DFT results

gaseous Hf(OB(OSiH3)2)(MeCp)(CH3)2 / ωB97X-D3(BJ) / dipole moment: 2.42 D
an isolated pair of neutral Ar and Ba atoms, lowest electronic state found, positive if the Ba end is positive / scalar-relativistic r²SCAN / dipole moment (1.2 Å apart): 2.61 D / dipole moment (1.3 Å apart): 0.42 D / dipole moment (1.4 Å apart): -1.69 D / dipole moment (1.5 Å apart): -1.16 D / dipole moment (1.6 Å apart): -0.82 D / dipole moment (1.8 Å apart): -0.08 D
isolated neutral Si–Zn diatomic system, μ < 0 if Zn is δ−, lowest-energy electronic solution found / scalar-relativistic r²SCAN / dipole moment (0.5 Å apart): 1.55 D / dipole moment (0.6 Å apart): 1.21 D / dipole moment (0.7 Å apart): 1.60 D / dipole moment (0.8 Å apart): 0.50 D / dipole moment (0.9 Å apart): 0.36 D / dipole moment (1 Å apart): 0.36 D
isolated neutral He–Sc diatomic system, μ < 0 if Sc is δ−, lowest-energy electronic solution found / scalar-relativistic r²SCAN / dipole moment (0.05 Å apart): 0.69 D / dipole moment (0.07 Å apart): 1.00 D / dipole moment (0.1 Å apart): 1.10 D / dipole moment (0.125 Å apart): 1.03 D / dipole moment (0.15 Å apart): 0.54 D / dipole moment (0.2 Å apart): 0.36 D
gaseous CuCl(NMe3) / PBE0-D3(BJ) / dipole moment: 8.56 D / HOMO energy: -6.52 eV / calculated HOMO-LUMO gap: 5.89 eV / zero-point energy: 327.2 kJ/mol / standard entropy at 298 K: 371 J/(mol K) / harmonic wavenumber of the strongest infrared band: 3012 cm-1
isolated neutral Si–In diatomic system, μ < 0 if In is δ−, lowest-energy electronic solution found / scalar-relativistic r²SCAN / dipole moment (1.2 Å apart): 0.23 D / dipole moment (1.3 Å apart): 0.42 D / dipole moment (1.4 Å apart): 0.63 D / dipole moment (1.5 Å apart): 0.84 D / dipole moment (1.6 Å apart): 1.06 D / dipole moment (1.8 Å apart): 1.46 D
gaseous Ni(OAc), name: (acetato)nickel / ωB97M-V without VV10//ωB97X-D3(BJ) / dipole moment: 1.88 D
gaseous Si(NMe2)3(OtBu) / PBE0-D3(BJ) / dipole moment: 0.88 D / HOMO energy: -5.81 eV / calculated HOMO-LUMO gap: 5.56 eV / zero-point energy: 987.8 kJ/mol / standard entropy at 298 K: 613 J/(mol K) / harmonic wavenumber of the strongest infrared band: 1026 cm-1
gaseous Cu(NH2)2Cl / ωB97X-D3(BJ) (remark: spin-contaminated) / dipole moment: 3.11 D
isolated neutral Br–Xe diatomic system, μ < 0 if Xe is δ−, lowest-energy electronic solution found / scalar-relativistic r²SCAN / dipole moment (0.7 Å apart): -1.02 D / dipole moment (0.8 Å apart): -0.51 D / dipole moment (0.9 Å apart): -0.12 D / dipole moment (1 Å apart): -0.06 D / dipole moment (1.1 Å apart): -0.17 D / dipole moment (1.2 Å apart): -0.24 D
gaseous Rh(allyl)(C2H4)2 / PBE0-D3(BJ) / dipole moment: 0.40 D / HOMO energy: -5.79 eV / calculated HOMO-LUMO gap: 5.14 eV / zero-point energy: 471.3 kJ/mol / standard entropy at 298 K: 408 J/(mol K) / harmonic wavenumber of the strongest infrared band: 3234 cm-1
gaseous Cr(C6H6)2, from the crystal with space group Pa-3, 4 formula units per primitive cell / rev-vdW-DF2 / dipole moment: 0.00 D / lowest harmonic wavenumber: 48 cm-1 / mean Cr-C bond length: 2.132 Å
gaseous SiF4(PMe3), name: tetrafluoro(trimethylphosphine)silicon / ωB97M-V without VV10//ωB97X-D3(BJ) / dipole moment: 7.07 D
gaseous BrF2, name: bromine difluoride / ωB97M-V without VV10//ωB97X-D3(BJ) / dipole moment: 0.90 D
gaseous WO2(NEt2)2 / PBE0-D3(BJ) / dipole moment: 5.12 D / HOMO energy: -6.51 eV / calculated HOMO-LUMO gap: 5.75 eV / zero-point energy: 747.6 kJ/mol / standard entropy at 298 K: 570 J/(mol K) / harmonic wavenumber of the strongest infrared band: 977 cm-1
gaseous Ga2(C8H18As)2(Et)4 (C8H18As has SMILES CC(C)(C)[As-]C(C)(C)C), from the crystal with space group P2/c, 2 formula units per primitive cell, hypothetical packing copied from the In analogue / rev-vdW-DF2 / dipole moment: 0.15 D / lowest harmonic wavenumber: 33 cm-1 / mean Ga-C bond length: 2.015 Å / mean Ga-As bond length: 2.571 Å
gaseous ZrCl(OMe)2, name: chlorodimethoxozirconium / ωB97M-V without VV10//ωB97X-D3(BJ) / dipole moment: 3.54 D
gaseous LaCp2(NEt2) / PBE0-D3(BJ) / dipole moment: 1.01 D / HOMO energy: -5.36 eV / calculated HOMO-LUMO gap: 4.42 eV / zero-point energy: 795.8 kJ/mol / standard entropy at 298 K: 576 J/(mol K) / harmonic wavenumber of the strongest infrared band: 2924 cm-1
gaseous Ir(thd)3, thd: 2,2,6,6-tetramethyl-3,5-heptanedionato / PBE0-D3(BJ) / dipole moment: 0.04 D / HOMO energy: -5.62 eV / calculated HOMO-LUMO gap: 4.63 eV / zero-point energy: 2234.9 kJ/mol / standard entropy at 298 K: 1069 J/(mol K) / harmonic wavenumber of the strongest infrared band: 1616 cm-1
isolated neutral Ge–Tl diatomic system, μ < 0 if Tl is δ−, lowest-energy electronic solution found / scalar-relativistic r²SCAN / dipole moment (1.4 Å apart): 0.69 D / dipole moment (1.5 Å apart): 0.87 D / dipole moment (1.6 Å apart): 1.03 D / dipole moment (1.8 Å apart): 1.29 D / dipole moment (2 Å apart): 0.62 D / dipole moment (2.2 Å apart): 0.97 D
gaseous Ge2, name: digermanium / ωB97M-V without VV10//ωB97X-D3(BJ) / dipole moment: 0.00 D
gaseous WCl2Br2, name: dibromodichlorotungsten / ωB97M-V without VV10//ωB97X-D3(BJ) / dipole moment: 0.05 D
isolated neutral Cd–Os diatomic system, μ < 0 if Os is δ−, lowest-energy electronic solution found / scalar-relativistic r²SCAN / dipole moment (1.5 Å apart): 1.48 D / dipole moment (1.6 Å apart): 0.98 D / dipole moment (1.8 Å apart): 0.05 D / dipole moment (2 Å apart): 0.40 D / dipole moment (2.2 Å apart): 0.24 D / dipole moment (2.4 Å apart): -0.01 D
gaseous AlC4H12N, the monomer of Al2(NEt2)2H4, from the crystal with space group P21/c, 2 formula units per primitive cell / rev-vdW-DF2 / dipole moment: 1.25 D / lowest harmonic wavenumber: 44 cm-1
gaseous GaH(NMe2)2 / PBE0-D3(BJ) / dipole moment: 0.51 D / HOMO energy: -5.77 eV / calculated HOMO-LUMO gap: 5.46 eV / zero-point energy: 448.6 kJ/mol / standard entropy at 298 K: 423 J/(mol K) / harmonic wavenumber of the strongest infrared band: 2969 cm-1
gaseous SiHClI2, name: chlorodiiodosilane / ωB97M-V without VV10//ωB97X-D3(BJ) / dipole moment: 0.60 D
gaseous NiCp2 / ωB97X-D3(BJ) / dipole moment: 0.00 D
gaseous CrF3 / PBE0-D3(BJ) / dipole moment: 0.01 D / HOMO energy: -9.14 eV / calculated HOMO-LUMO gap: 5.53 eV / zero-point energy: 16.2 kJ/mol / standard entropy at 298 K: 306 J/(mol K) / harmonic wavenumber of the strongest infrared band: 778 cm-1
gaseous Me2CO, name: acetone / ωB97M-V without VV10//ωB97X-D3(BJ) / dipole moment: 3.06 D / mean static electronic polarizability: 6.26 Å³
isolated neutral Kr–Mo diatomic system, μ < 0 if Mo is δ−, lowest-energy electronic solution found / scalar-relativistic r²SCAN / dipole moment (3.5 Å apart): -0.70 D
gaseous Ti(NCO)(NMe2)3 / PBE0-D3(BJ) / dipole moment: 4.56 D / HOMO energy: -6.55 eV / calculated HOMO-LUMO gap: 5.62 eV / zero-point energy: 679.0 kJ/mol / standard entropy at 298 K: 579 J/(mol K) / harmonic wavenumber of the strongest infrared band: 2336 cm-1
gaseous Si(OSiH3)3(SCH2CH3) / ωB97X-D3(BJ) / dipole moment: 1.53 D